| formula | space group | system | theory | total spin magnetic moment of the cell [Bohr magnetons] |
|---|---|---|---|---|
| SrSiO3 (strontium metasilicate) | Pm-3m | Mo_{Si}, substitution level 1/8 | r²SCAN | 2 |